PBEsol on HSE06 geometries run on aluminium nitride (AlN), calcium–calcium defect pair (Ca_Al–Ca_Al), charge +1, spin 3/2, about C1 symmetry, nucleus: Al with 4 N at 1.86 to 1.90 Å, 3.92 Å from the atom with the most spin (remark: the ground state is unsure; the isotropic part lacks core polarization) finished: ²⁷Al isotropic hyperfine coupling constant = -6.42 MHz, ²⁷Al anisotropic hyperfine constant b (A∥ = a + 2b) = 0.14 MHz